First-principles data

When La replacing Zr next to F replacing O in monoclinic zirconia in P2$_1$/c (charge +1, spin 1/2, on the O site with 3 Zr at a mean 2.09 Å, about C1 symmetry, nucleus: Zr with 7 O at 2.03 to 2.47 Å, 2.06 Å from the atom with the most spin) is calculated with HSE06 (remark: a lower, rearranged state exists), the quadrupole coupling eQVzz/h of ⁹¹Zr is 29.2 MHz, the field-gradient asymmetry η is 0.59, the net spin on the atom (in its Voronoi cell) is -0.016 electrons, the net s spin on the atom (in its PAW sphere) is -0.002 electrons, the net p spin on the atom (in its PAW sphere) is -0.001 electrons and the net d spin on the atom (in its PAW sphere) is -0.011 electrons.
We ran PBEsol on HSE06 geometries on F replacing O next to Al replacing Hf in HZO (HfZrO$_4$) in Pc (polar orthorhombic phase, Hf and Zr in alternate (001) planes, charge +1, spin 1/2, on the O site with 2 Hf and 1 Zr at a mean 2.11 Å, about C1 symmetry, nucleus: Zr with 7 O at 2.02 to 2.43 Å, 2.43 Å from the atom with the most spin) (remark: a lower, rearranged state exists) and found that its quadrupole coupling eQVzz/h of ⁹¹Zr is -46.0 MHz and its net spin on the atom (in its Voronoi cell) is -0.008 electrons.